First-principles data

| crystal | symmetry | method | remark | ω<sub>max</sub>(Γ) [1/cm] |
|---|---|---|---|---|
| CdZn<sub>3</sub>S<sub>3</sub>Se | R3m, rhombohedral | PET-OMat-S+D3(BJ) (machine-learned potential) | without LO-TO splitting | 309 |